## amorphous SiO2 with 4.1 OH per nm², reaction O-[C4H12NSi]* + Ru(acac)3 → O-Ru(acac)2* + [C4H12NSi]acac (Ru(acac)3 = tris(acetylacetonato)ruthenium) at a full inhibitor layer of bis(dimethylamino)dimethylsilane (bound by SiMe2(NMe2)2 + H* → SiC4H12N* + C2H7N; 2.1 per nm²), 1.45 nm² cell, gas at 10 Pa
transition-state theory on rev-vdW-DF2//r2SCAN+rVV10 results
remark: not checked against measurements; a higher saddle may lie on the way; crowded by its periodic images; one patch of a glass that a learned potential made; the slab has a lower form; with estimated vibrations
log10 of the net rate per site in s⁻¹, ignoring competing reactions (150 °C): -43.2
log10 of the net rate per site in s⁻¹, ignoring competing reactions (250 °C): -35.9
log10 of the net rate per site in s⁻¹, ignoring competing reactions (350 °C): -30.9

## a-Si$_{3}$N$_{4}$ with 4.3 NH$_{2}$/nm² and 4.3 NH/nm², reaction OctSH → C8H17S* + H* (by S-H scission, opening one of the surface's Si-N bonds; OctSH = 1-octanethiol), 2.33 nm² cell, gas at 10 Pa
transition-state theory on HSE06-D3(BJ)//r2SCAN+rVV10 results
remark: r2SCAN+rVV10 missed its lab check on sticking probabilities; its edge-sharing tetrahedra may be unusually reactive; one patch of a glass that a learned potential made; the product can fall back, so it assumes a further step that takes 1 s; the slab has a lower form; with estimated vibrations
log10 of the net rate per site in s⁻¹, ignoring competing reactions (150 °C): -8.0
log10 of the net rate per site in s⁻¹, ignoring competing reactions (250 °C): -9.6
log10 of the net rate per site in s⁻¹, ignoring competing reactions (350 °C): -10.7
log10 of the net rate per site in s⁻¹, ignoring competing reactions (450 °C): -11.5